Q: What does HSE06-D3(BJ)//r²SCAN+rVV10 give for (cyclopentadienyl)tris(dimethylamido)hafnium adsorbed on a full inhibitor layer of acetic acid (bound by AcOH + OH* → C2H3O2* + H2O; 6.7 per nm²), less one molecule per cell, on amorphous HfO₂ with 6.7 OH per 100 Å² of surface (1.19 nm² of surface per supercell) (remark: not checked against measurements; a better pose may have been missed; one patch of a glass that a learned potential made)?
A: The molecular E_ads, negative for exothermic adsorption is -0.82 eV.

Task: estimate the r²SCAN+rVV10 result for HfCl4 adsorbed on a full inhibitor layer of methanesulfonic acid (bound by MeSO3H → CH3SO3* + ½ H2; 5.4 per nm²) on clean Cu(111) (1.48 nm² of surface per supercell) (remark: not checked against measurements; the reference layer relaxed to a lower form).
Answer: molecular E_ads, negative for exothermic adsorption -1.06 eV

Q: What does optB88-vdW//r²SCAN+rVV10 give for (cyclopentadienyl)tris(dimethylamido)hafnium adsorbed on a full inhibitor layer of 1-hexyne (bound by BuCCH → C6H9* + ½ H2; 6.3 per nm²) on clean Ru(0001) (1.57 nm² of surface per supercell) (remark: not checked against measurements)?
A: The molecular E_ads, negative for exothermic adsorption is -0.81 eV.

Task: estimate the rev-vdW-DF2//r²SCAN+rVV10 result for MoO2Cl2 adsorbed on TiN(111) ending in a complete oxygen layer at the would-be nitrogen sites, with every third O atom bonded to H (0.93 nm² of surface per supercell) (remark: not checked against measurements; crowded by its periodic images; the adsorbed molecule is an ion).
Answer: molecular E_ads, negative for exothermic adsorption -0.96 eV

Task: estimate the HSE06-D3(BJ)//r²SCAN+rVV10 result for bis(cyclopentadienyl)dimethylhafnium adsorbed on amorphous Si3N4 with 4.3 NH2 and 4.3 NH per nm² (1.16 nm² cell) (remark: not checked against measurements; one patch of a glass that a learned potential made; the slab has a lower form).
Answer: molecular E_ads, negative for exothermic adsorption -0.98 eV

Q: What does rev-vdW-DF2//r²SCAN+rVV10 give for bis(tert-butylimido)bis(dimethylamido)molybdenum adsorbed on a full inhibitor layer of butanal (bound by butanal → C4H7O* + ½ H2; 4.0 per nm²), less one molecule per cell, on clean W(110) (1.48 nm² of surface per supercell) (remark: not checked against measurements)?
A: The molecular E_ads, negative for exothermic adsorption is -0.88 eV.

Task: estimate the r²SCAN+rVV10 result for tricarbonyl(trimethylenemethane)ruthenium adsorbed on a full inhibitor layer of benzoic acid (bound by PhCOOH + OH* → C7H5O2* + H2O; 0.7 per nm²) on methylated amorphous SiO₂ with 2.8 × 10¹⁴ Si-CH₃/cm² and 1.4 × 10¹⁴ OH/cm² (SiOCH model) (1.45 nm² of surface per supercell) (remark: not checked against measurements; one patch of a glass that a learned potential made; the slab may have a lower form).
Answer: molecular E_ads, negative for exothermic adsorption -0.60 eV

Q: What does optB88-vdW//r²SCAN+rVV10 give for pentanenitrile adsorbed on amorphous Al₂O₃ with 7.2 OH per 100 Å² of surface (1.11 nm² of surface per supercell) (remark: not checked against measurements; one patch of a glass that a learned potential made; the slab has a lower form)?
A: The molecular E_ads, negative for exothermic adsorption is -1.28 eV.

Task: estimate the rev-vdW-DF2//r²SCAN+rVV10 result for tetrakis(dimethylamido)hafnium adsorbed on a full inhibitor layer of bis(dimethylamino)dimethylsilane (bound by SiMe2(NMe2)2 + H* → SiC4H12N* + C2H7N; 3.1 per nm²), less one molecule per cell, on amorphous Ta₂O₅ with 4.7 OH per 100 Å² of surface (1.27 nm² of surface per supercell) (remark: not checked against measurements; one patch of a glass that a learned potential made; the slab has a lower form).
Answer: molecular E_ads, negative for exothermic adsorption -0.64 eV

Q: What does r²SCAN+rVV10 give for isopropoxodimethylaluminium adsorbed on clean Co(0001) (0.84 nm² of surface per supercell)?
A: The molecular E_ads, negative for exothermic adsorption is -1.88 eV.

Q: What does rev-vdW-DF2//r²SCAN+rVV10 give for H2O adsorbed on a full inhibitor layer of (dimethylamino)trimethylsilane (bound by SiMe3(NMe2) → SiC5H14N* + ½ H2; 2.0 per nm²) on clean Mo(110) (1.54 nm² of surface per supercell) (remark: r2SCAN+rVV10 missed its lab check on layers' densities and losses; includes a rearrangement of the surface)?
A: The molecular E_ads, negative for exothermic adsorption is -0.28 eV.